Computed values

According to HSE06, on r2SCAN+rVV10's cells, CaB2Se4 (Cccm, orthorhombic) has a dE_g/d(ln V) (HSE06) of 2.59 eV and a pressure coefficient of the HSE06 band gap of -56.6 meV per GPa.